DFT results

Q: What does PBEsol ΔSCF on r2SCAN+rVV10 geometries give for an Al atom (in AlCl2; bonded to 2 Cl, and to 2 Ru of the surface) of reacted AlCl3 (split into AlCl2 (on Ru) and Cl (on Al and Ru)) on clean RuAl(110) (θ = 1.00 nm⁻²) (remark: its lab check passed, but had no case like this; other products may be lower)?
A: The Al 2p3/2 core-level shift with respect to the substrate line is 1.62 eV.